Computed values

We ran r²SCAN on a silicon dangling bond with three silicon back bonds near the interface of HfO2 on SiO2/Si(001) (0.6 Å into the Si from interface 4, the lower (001) face of Si against SiO2, total charge 0, reaction: Si• + NH3 → Si-NH2 + H) (remark: one path at one site in one model; the released atom ends up bonded, not free; the bonds that change differ from those named; the products have a lower arrangement; not checked against measurements) and found that its relative energy of the final state (zero: separated neutral dangling bond and NH3 gas molecule) is 0.86 eV.

When wurtzite GaN with Sc on 41.7% of the cation sites (stress-free, one quasi-random Ga28Sc20N48 cell, uniform polarization reversal through the layered hexagonal structure) is calculated with r²SCAN (remark: the same calculation in r2SCAN+rVV10 missed its lab check; real films switch at far lower fields), the intrinsic Ec from the steepest slope of the path (forward) is 14.2 MV/cm and the intrinsic switching field from the maximum slope of the energy path, backward is 14.3 MV/cm.

We ran B2GP-PLYP-D3(BJ)//ωB97X-D3(BJ) on the dissociation of AlH2(SiH3) into AlH(SiH3) and H in the gas phase (remark: not checked against measurements) and found that its bond cleavage energy at 0 K is 3.41 eV.

When the etch step (*N)ZrF3 + HF(g) → *NH + ZrF4(g) (HF breaking the last Zr-N back bond; once the site has reacted with 2 HF; Zr in place of the reacting Si atom; the site also has a dative bond to *NH2) on NH2/NH-terminated β-Si3N4(0001) (6.0 NH2/nm², 6.0 NH/nm²) (1.50 nm² cell) is calculated with HSE06-D3(BJ)//r²SCAN+rVV10 with a ωB97M-V cluster correction (remark: not checked against measurements), the ΔE (separated reactants → separated products) is 0.52 eV, the ΔE (separated reactants → adsorbed products) is -1.53 eV and the desorption energy of the gas-phase product is 2.05 eV.

When the isolated neutral Sr–Cd diatomic system (lowest electronic state found, spin-unrestricted) is calculated with scalar-relativistic MP2 (remark: unlike r2SCAN's), the difference between the numbers of majority- and minority-spin electrons at 2.4 Å is 0.00 and the difference between the numbers of majority- and minority-spin electrons at 2.6 Å is 0.00.

We ran PBEsol ΔSCF on r²SCAN+rVV10 geometries on a surface O atom (bonded to Si, and to Si of the adsorbate; 0.1 Å above the adsorbate-free surface's top heavy atom) beside the adsorbed product of the step O-SiMe2(NMe2)* + H → O-SiMe(NMe2)* + CH4 (earlier: SiMe2(NMe2)2 binds at O-H and loses NMe2 as HNMe2) on α-cristobalite SiO2(101) surface with 4.9 single silanol groups per nm² (coverage 0.61 per nm²) (remark: its lab check passed, but had no case like this; the product may have lower forms) and found that its O 1s XPS binding energy referred to the vacuum level of the surface before adsorption and calibrated to a single measured peak is 537.68 eV and its oxygen 1s core-electron binding energy shift (ΔCEBE) from the same level in the substrate is -0.27 eV.

We ran r²SCAN-D4//ωB97X-D3(BJ) on the gas-phase dissociative electron attachment e⁻ + Si(iPr)F2 → Si(iPr)F + F⁻ (remark: not checked against measurements) and found that its thermodynamic threshold (T = 0 K) is 2.22 eV.

When an N atom (in H3NSi3; bonded to 3 Si, and to Ir of the surface) of reacted trisilylamine (split into H3NSi3 (on Ir) and 6 × H (on Ir)) on bare Ir(111) (coverage 0.98 per nm²) is calculated with PBEsol ΔSCF on r²SCAN+rVV10 geometries (remark: not checked against measurements; other products may be lower), the EB(N 1s) + Φ(adsorbate-free surface) − EB(N 1s of N bonded to 3 Si in gas-phase SiH3(NSi2H6)) is -0.68 eV.